{"compound": "trigonal Ba3MnSb2O9", "space_group": "No. 164", "system": "Bi-for-Sb substitution, 1 of 4 replaced", "method": "HSEsol", "total spin magnetic moment of the cell [μB]": 8, "largest on-site spin moment [μB]": 4.517}
{"compound": "orthorhombic Co5NiGa6(010)", "space_group": "No. 65", "system": "6.0 Å slab", "method": "WC", "net spin moment [μB per atom]": 0.0}
{"compound": "tetragonal thorium nitride chloride (ThNCl)", "space_group": "No. 129", "system": "(100) facet, 12.1 Å slab", "method": "optPBE-vdW", "valence band maximum below the vacuum level [eV]": 4.8}
{"compound": "tetragonal PbSn2SSe2", "space_group": "No. 139", "system": "neutral missing S atom, 30-atom supercell, referenced to the pure elements", "method": "DFT (r2SCAN)", "defect formation enthalpy ΔHf [eV]": 2.5}